AgCrSeTe in R3m, +3% biaxial strain in the (0001) plane
functional: HSE06 hybrid DFT
highest spin moment of any atom: 3.342 μ_B

SiGe in P1
functional: SevenNet-0 (machine-learned potential)
remark: doubtful
lowest zone-center optical phonon frequency (negative if imaginary): 93.40 cm-1